- clean (110) face of SnO₂ in the rutile structure, N atom (in C9H17HfN2; bonded to 2 C and Hf; N-C 1.41 to 1.44 Å, N-Hf 2.12 Å) of reacted HfCp(NMe2)3 (split into C9H17HfN2 (on O) and C2H6N (on Sn)), coverage 0.78 per nm²: HSE06 ΔSCF on r2SCAN+rVV10 geometries (remark: not checked against measurements; other products may be lower) core-level N 1s binding-energy shift relative to N bonded to 2 C and Hf in gaseous HfCp(NMe2)3, a mean over 3 such atoms 1.02 eV
- SiO₂ film on Si₃N₄, N atom (bonded to 4 Si at 1.84 to 2.01 Å; 4.4 Å from the defect's centre; 5.3 Å into the amorphous Si3N4 from the other interface) at an N vacancy (charge +1; 6.2 Å into the amorphous Si3N4 from the interface) in a stack: r2SCAN ΔSCF on HSE06 geometries (remark: atoms' shifts narrowly missed their lab check; one small model of the interface) change in the same atom's N 1s binding energy on introducing the defect 1.69 eV
- TiN(001)/m-HfO₂(010)/TiN(001) (+7.5 O/nm²), N atom (bonded to 1 N at 1.40 Å and 3 Ti at 2.01 to 2.07 Å; 2.6 Å from the defect's centre; in the electrode's outer plane) at interstitial O (0.3 Å into the electrode from the electrode's outer plane) in a stack: PBEsol ΔSCF on r2SCAN geometries (remark: atoms' shifts narrowly missed their lab check; one small model of the interface; includes a wider rearrangement of the stack; atoms move off their sites) change in the same atom's N 1s binding energy on introducing the defect 1.39 eV, N 1s core-level shift in the initial-state approximation, with respect to the same atom in the absence of the defect 0.92 eV, screening part of the defect-induced N 1s core-level shift (same atom, with vs. without the defect) 0.47 eV
- 0.5 ML O(3-fold hollow)/Mo(110)-(2×1), N atom (in C9H17HfN2; bonded to 2 C and Hf, and to Mo of the surface) of reacted HfCp(NMe2)3 (split into C9H17HfN2 (on Mo and O) and C2H6N (on Mo)), coverage 0.89 per nm²: PBEsol ΔSCF on r2SCAN+rVV10 geometries (remark: not checked against measurements; other products may be lower) core-level N 1s binding-energy shift (relative to N bonded to 2 C and Hf in gaseous HfCp(NMe2)3, a mean over 3 such atoms, after adding the adsorbate-free surface's work function) 0.44 eV
- hydroxylated (0001) surface of hexagonal La₂O₃ with 10.0 OH groups per nm², N atom (bonded to 2 H and C, and to La of the surface; donating 2 H bonds to O) of intact adsorbed aniline, coverage 0.83 per nm²: HSE06 ΔSCF on r2SCAN+rVV10 geometries (remark: not checked against measurements; one of several forms of this termination; the surface is metastable, as it has a lower form; a bond of the surface opens; a little less sure, as it converged slowly) N 1s CLS vs. N bonded to 2 H and C in gaseous benzenamine -1.97 eV
- Si₃N₄ on polar-face Al₀.₂₅Ga₀.₇₅N, N atom (bonded to 3 Si at 1.70 to 1.86 Å; 1.9 Å from the defect's centre; 3.6 Å into the amorphous Si3N4 from the interface at the N face (000-1) of Al0.25Ga0.75N) at a Si dangling bond (backed by three N) (charge -1; 5.2 Å into the amorphous Si3N4 from the interface at the N face (000-1) of Al0.25Ga0.75N) in a stack: r2SCAN ΔSCF on HSE06 geometries (remark: atoms' shifts narrowly missed their lab check; one small model of the interface) change in the same atom's N 1s binding energy on introducing the defect -1.36 eV
- Si3N4 on Si(111), N atom (bonded to 3 Si at 1.69 to 1.77 Å; 3.5 Å from the defect's centre; 0.7 Å into the amorphous Si3N4 from the interface) at an N vacancy (charge +1; 1.2 Å into the amorphous Si3N4 from the interface) in a stack: r2SCAN ΔSCF on HSE06 geometries (remark: atoms' shifts narrowly missed their lab check; one small model of the interface; atoms move off their sites) N 1s core-level shift with respect to the mean binding energy in the interior of a-Si₃N₄ without the defect 0.24 eV
- h-boron nitride in P6₃/mmc, nitrogen–nitrogen complex (NB–NB), at the measured lattice, charge 0, atom: N with 3 B at 1.44 Å, 3.1 Å from the defect: PBEsol ΔSCF on r2SCAN geometries (remark: such values missed their lab check) N 1s binding energy shift with respect to the pristine bulk -0.20 eV
- wurtzite gallium nitride, vacancy–calcium complex (VN–CaGa), charge +2, atom: N with 3 Ga at 1.90 Å and 1 Ca at 2.22 Å, 2.2 Å from the defect: PBEsol ΔSCF on r2SCAN geometries (remark: such values missed their lab check) N 1s binding energy shift with respect to the pristine bulk -0.21 eV
- bare Ge(100) in the p(2×2) buckled-dimer reconstruction, N atom (in C6H18N3Ti; bonded to 2 C and Ti; one of 2 alike) of the adsorbed product of the step Ti(NMe2)4 → Ti(NMe2)3* + NMe2*, coverage 0.78 per nm²: r2SCAN ΔSCF on r2SCAN+rVV10 geometries (remark: not checked against measurements; the product may have lower forms) N 1s photoemission binding-energy shift ΔEb from the N site bonded to 2 C and Ti in an isolated TDMAT molecule 0.32 eV, initial-state part of the N 1s shift (relative to N bonded to 2 C and Ti in gaseous Ti(NMe2)4) 2.07 eV, final-state (screening) part of the N 1s shift (relative to N bonded to 2 C and Ti in gaseous Ti(NMe2)4) -1.75 eV
- Si3N4 on the polar faces of GaN, N atom (bonded to 1 H at 1.02 Å and 2 Si at 1.71 to 1.75 Å; 3.2 Å from the defect's centre; 2.2 Å into the amorphous Si3N4 from the interface at the N face (000-1) of GaN) at an N vacancy (charge +3; 5.3 Å into the amorphous Si3N4 from the interface at the N face (000-1) of GaN) in a stack: r2SCAN ΔSCF on HSE06 geometries (remark: atoms' shifts narrowly missed their lab check; one small model of the interface; includes a wider rearrangement of the stack) change in the same atom's N 1s binding energy on introducing the defect 0.54 eV
- pseudomorphic Al0.25Ga0.75N on GaN(0001), N atom (bonded to 4 Ga at 1.93 to 1.97 Å; 4.2 Å from the defect's centre; 1.6 Å into the GaN from the interface at the Ga face (0001) of GaN) at an N vacancy with added H (charge 0; 0.9 Å into the GaN from the interface at the Ga face (0001) of GaN) in a stack: r2SCAN ΔSCF on HSE06 geometries (remark: atoms' shifts narrowly missed their lab check; one small model of the interface; the alloy is an ordered stand-in) change in the same atom's N 1s binding energy on introducing the defect -0.24 eV
- clean m-ZrO₂(1̄11), N atom (bonded to 2 C and Ta; one of 3 alike) of intact adsorbed Ta(NMe2)5, coverage 0.75 per nm²: r2SCAN ΔSCF on r2SCAN+rVV10 geometries (remark: not checked against measurements; partly dissociated, with a bond stretched by over 18%) N 1s core-level shift vs. N bonded to 2 C and Ta in gas-phase Ta(NMe2)5, averaged over 5 such atoms 0.24 eV, initial-state effect on the N 1s CLBE shift, referenced to N bonded to 2 C and Ta in Ta(NMe2)5 vapor, mean over 5 such atoms 1.27 eV, final-state (screening) part of the N 1s shift relative to N bonded to 2 C and Ta in gaseous Ta(NMe2)5, a mean over 5 such atoms -1.03 eV
- N-incorporated SiO₂ on 4H-SiC(112̄0), N atom (bonded to 3 Si at 1.75 to 1.77 Å; 5.1 Å from the defect's centre; 0.9 Å into the 4H-SiC from the interface) at interstitial H (charge -1; 3.5 Å into the amorphous SiO2 from the interface) in a stack: HSE06 ΔSCF (remark: atoms' shifts narrowly missed their lab check; one small model of the interface) change in the same atom's N 1s binding energy on introducing the defect -0.34 eV
- bare, distorted (100) surface of cubic TaN, N atom (in C6H18N3Sn; bonded to 2 C and Sn, and to Ta of the surface; one of 2 alike) of reacted Sn(NMe2)4 (split into C6H18N3Sn (on Ta) and C2H6N (on Ta)), coverage 0.65 per nm²: PBEsol ΔSCF on r2SCAN+rVV10 geometries (remark: not checked against measurements; the thin slab distorts; the surface is metastable, as it has a lower form; the slab is probably too thin, so it may be 0.4 eV off; other products may be lower) vacuum-referenced N 1s binding-energy shift (using the adsorbate-free surface work function) relative to N bonded to 2 C and Sn in gaseous Sn(NMe2)4 -0.81 eV
- β-Si₃N₄ (0001) facet functionalized with OH at 6.0/nm² and NH at 6.0/nm², N atom (in C11H24HfN3; bonded to 2 C and Hf; N-C 1.45 Å, N-Hf 2.03 Å) of reacted HfCp(NMe2)3 (turned into C11H24HfN3 (with H from the slab, on O)), coverage 0.67 per nm²: r2SCAN ΔSCF on r2SCAN+rVV10 geometries (remark: not checked against measurements; the surface is metastable, as it has a lower form; other products may be lower) core-level N 1s binding-energy shift relative to N bonded to 2 C and Hf in gaseous HfCp(NMe2)3, a mean over 3 such atoms 0.05 eV, initial-state N 1s binding energy shift vs. N bonded to 2 C and Hf in gas-phase HfCp(NMe2)3, mean of 3 such atoms 0.92 eV, ΔBE_FS(N 1s) vs. N bonded to 2 C and Hf in gas-phase CpHf(NMe2)3, averaged over 3 such atoms -0.87 eV
- clean (110)-oriented GaAs surface, N atom (bonded to 2 C and Si; one of 2 alike) of intact adsorbed SiH(NMe2)3, coverage 0.74 per nm²: PBEsol ΔSCF on r2SCAN+rVV10 geometries (remark: not checked against measurements) chemical shift ΔEb of the N 1s core level relative to N with 2 C and one Si as bonded neighbours in an isolated HSi(NMe2)3 molecule 0.19 eV
- SiO₂-covered GaN(11̄00), N atom (bonded to 1 Si at 1.78 Å and 3 Ga at 1.88 to 1.96 Å; 1.9 Å from the defect's centre; 0.9 Å into the GaN from the interface) at a Ga dangling bond (backed by three N) (charge +1; 1.0 Å into the GaN from the interface) in a stack: r2SCAN ΔSCF on HSE06 geometries (remark: atoms' shifts narrowly missed their lab check; one small model of the interface) change in the same atom's N 1s binding energy on introducing the defect 1.04 eV
- bare Cu(100) surface, N atom (bonded to 3 H, and to Cu of the surface) of intact adsorbed NH3, coverage 0.99 per nm²: PBEsol ΔSCF on r2SCAN+rVV10 geometries (remark: not checked against measurements) N 1s BE shift from N with 3 bonded H neighbors in NH₃ vapor (WF of the adsorbate-free surface added) -0.73 eV